Rb2BeO2 (C2/m) by HSE06 => computed smallest direct gap 3.72 eV, bandgap calculated with spin–orbit coupling (SOC) 3.63 eV